First-principles data

[r2SCAN] MnIrSi (P-62m): bulk modulus = 201 GPa
[r2SCAN] LaRuGa (P4/nmm): bulk modulus = 62 GPa